{"formula": "ZrCu4Ga", "sg": "F-43m, No. 216", "xc": "SOGGA", "density of states within about 0.4 eV of the Fermi energy [states/eV per atom]": 0.580}